Computed values

Within PET-OMat-S (machine-learned potential), the neutral S vacancy (V_{S}) in SnPbSSe (space group R3m) (28-atom supercell, elemental reference states) is found to have a defect formation energy of 1.91 eV. Neutral interstitial H (Hᵢ) in Ga₂AsSb (space group R3m) (32-atom supercell, elemental reference states) was studied in LDA (remark: doubtful: it includes the strain energy of another functional's geometry), where its defect formation energy equals 1.09 eV. A neutral S interstitial in ZrTiS4 (space group P-3m1) (under +1% of biaxial strain in the (0001) plane, 24-atom cell, from the pure elements) was studied in rev-vdW-DF2 (remark: doubtful: it includes the strain energy of another functional's geometry), where its defect formation energy equals 1.18 eV. Within SevenNet-l3i5+D3(BJ) (machine-learned potential), neutral interstitial H (Hᵢ) in cubic Y₂O₃ (space group Ia3̄) (Y-rich limit, 40-atom supercell) is found to have a defect formation energy of 1.13 eV. Neutral interstitial F (Fᵢ) in SnSi₄C₅ (space group Cm) (30-atom supercell, elemental reference states) was studied in SevenNet-l3i5+D3(BJ) (machine-learned potential), where its defect formation energy equals 0.37 eV. A neutral Ge vacancy in a sheet of GeSb2Te4 (28-atom cell, from the pure elements) was studied in PET-OMat-S (machine-learned potential), where its defect formation energy equals 1.14 eV. Within LDA, the neutral Nb vacancy (V_{Nb}) in NbS₂ (space group P6₃/mmc) (S-rich limit, 24-atom supercell) (remark: doubtful: it includes the strain energy of another functional's geometry) is found to have a defect formation energy of 2.30 eV. Within MACE-MPA-0 (machine-learned potential), the neutral S vacancy (V_{S}) (site 5 of 6) in MoW₂S₆ (space group Cm) (36-atom supercell, elemental reference states) (remark: doubtful: it includes the strain energy of another functional's geometry) is found to have a defect formation energy of 2.91 eV. Within LAK, a neutral H interstitial in CdZnW2O8 (space group P2) (24-atom cell, from the pure elements) (remark: doubtful: it includes the strain energy of another functional's geometry) is found to have a defect formation energy of 1.01 eV. A neutral Ge-on-Si antisite (site 4 of 4) in Ge3Si7 (space group Imm2) (30-atom cell, Si-rich) was studied in GGA-PBEsol, where its defect formation energy equals -0.06 eV. Within WC, the neutral Al vacancy (V_{Al}) (site 1 of 3) in Al₂GaSb₃ (space group Cm) (36-atom supercell, elemental reference states) (remark: doubtful: it includes the strain energy of another functional's geometry) is found to have a defect formation energy of 2.19 eV. The neutral Al vacancy (V_{Al}) (next to 2 Al, 4 Ni and 4 Ru) in Al₃NiRu (space group I4mm) (25-atom supercell, elemental reference states) was studied in PET-OMat-S (machine-learned potential), where its defect formation energy equals 3.01 eV. Within r²SCAN, the neutral Ge vacancy (V_{Ge}) in GeO (space group P4/nmm) (Ge-rich limit, 32-atom supercell) (remark: doubtful: it includes the strain energy of another functional's geometry) is found to have a defect formation energy of 1.10 eV. Neutral interstitial H (Hᵢ) in In₆PAs₅ (space group P3m1) (36-atom supercell, elemental reference states) was studied in MACE-MPA-0 (machine-learned potential), where its defect formation energy equals 1.26 eV. Neutral interstitial H (Hᵢ) in BiF₅ (space group I4/m) (Bi-rich limit, 24-atom supercell) was studied in PET-OMat-S (machine-learned potential) (remark: doubtful: it includes the strain energy of another functional's geometry), where its defect formation energy equals -2.09 eV. A neutral Sc vacancy in ScInN2 (space group R-3m) (under +2% of biaxial strain in the (0001) plane ({111} on the underlying cubic axes), 28-atom cell, from the pure elements) was studied in MACE-MPA-0 (machine-learned potential), where its defect formation energy equals 5.00 eV. Within optB88-vdW, the neutral C vacancy (V_{C}) (site 1 of 2) in Ge₂SiC (space group Cm) (32-atom supercell, elemental reference states) (remark: doubtful: it includes the strain energy of another functional's geometry) is found to have a defect formation energy of 0.46 eV. The neutral N vacancy (V_{N}) (site 3 of 4) in Sc₂YN₃ (space group C2/m) (24-atom supercell, elemental reference states) was studied in GGA-PBEsol (remark: doubtful: it includes the strain energy of another functional's geometry), where its defect formation energy equals 3.51 eV. Within GGA-PBEsol, the neutral Sr vacancy (V_{Sr}) in cubic SrCl₂ (Sr-rich limit, 24-atom supercell) (remark: doubtful) is found to have a defect formation energy of 10.05 eV. Within r²SCAN, the neutral Zr vacancy (V_{Zr}) in a sheet of ZrHfS₃Te (36-atom supercell, elemental reference states) is found to have a defect formation energy of 6.46 eV. Within SevenNet-0 (machine-learned potential), a neutral S-on-Se antisite (next to 1 Hf and 2 Pt) in HfPtS2Se2 (space group Pm) (24-atom cell, from the pure elements) (remark: doubtful: it includes the strain energy of another functional's geometry) is found to have a defect formation energy of -0.13 eV. Within PET-OMat-S (machine-learned potential), a neutral Rh-on-Ge antisite in RhGe (space group Pnma) (32-atom cell, Ge-rich) is found to have a defect formation energy of 3.47 eV. A neutral N-on-C antisite in HfMoCN (space group P3m1) (36-atom cell, from the pure elements) was studied in SevenNet-l3i5 (machine-learned potential), where its defect formation energy equals -1.68 eV. The neutral Ga vacancy (V_{Ga}) (site 2 of 3) in Ga₃InTe₂S₂ (space group P3m1) (32-atom supercell, elemental reference states) was studied in PBE+D4 (remark: doubtful: it includes the strain energy of another functional's geometry), where its defect formation energy equals 2.24 eV. A neutral native S interstitial (Sᵢ) in MoWS₄ (space group P3̄m1) (48-atom supercell, elemental reference states) was studied in r2SCAN+rVV10 (remark: doubtful: it includes the strain energy of another functional's geometry), where its defect formation energy equals 2.82 eV. Within GGA-PBEsol, a neutral Sn vacancy (site 1 of 2) in SnSiO4 (space group P2) (36-atom cell, from the pure elements) is found to have a defect formation energy of 8.32 eV. The neutral C vacancy (V_{C}) (next to 3 Hf and 2 Ta) in HfTaC₂ (space group P6̄m2) (32-atom supercell, elemental reference states) was studied in optB88-vdW (remark: doubtful: it includes the strain energy of another functional's geometry), where its defect formation energy equals 2.11 eV. A neutral Li vacancy (site 1 of 3) in Li3Ag3Cl5Br (space group P3m1) (36-atom cell, from the pure elements) was studied in PET-OMat-S (machine-learned potential), where its defect formation energy equals 2.95 eV. Within SevenNet-l3i5 (machine-learned potential), the neutral Pt vacancy (V_{Pt}) in Pt₃PdTi₄Ge₄ (space group P4̄3m) (24-atom supercell, elemental reference states) is found to have a defect formation energy of 2.58 eV. Neutral antisite P on the Sb sublattice (P_{Sb}) (next to 4 Al) in InAl₃P₂Sb₂ (space group P1) (32-atom supercell, elemental reference states) was studied in PBE+rVV10L (remark: doubtful: it includes the strain energy of another functional's geometry), where its defect formation energy equals -0.54 eV. Within r²SCAN, the neutral In vacancy (V_{In}) (site 1 of 3) in In₇PAs₆ (space group R3) (28-atom supercell, elemental reference states) is found to have a defect formation energy of 4.22 eV. Within LDA, neutral antisite Ge on the Sn sublattice (Ge_{Sn}) in SnSi₂CGe₂ (space group Imm2) (30-atom supercell, elemental reference states) is found to have a defect formation energy of -0.16 eV.